When H atoms randomly occupying interstitial sites in tungsten in Im-3m (3.0 defects per 100 lattice sites) is calculated with PBEsol, the DOS at EF is 0.48 states/(eV atom).
When a free-standing 1.17 nm thick (110) film of Ta in Im-3m (5 atomic layers, with 6.5 N atoms/nm² adsorbed in an ordered layer on the top face) is calculated with PBEsol + non-self-consistent spin-orbit coupling on rescaled r2SCAN geometries, the DOS(EF) normalised by the number of atoms in the conductor is 1.28 states/(eV atom).